Crystal, Symmetry, Theory, Remark, Mean distance from Mn to its 12 nearest neighbours [Å], Mean distance from Fe to its 12 nearest neighbours [Å]
Cr1 Fe2 Mn1 Zr2, C2/m, r²SCAN, doubtful, 2.765, 2.764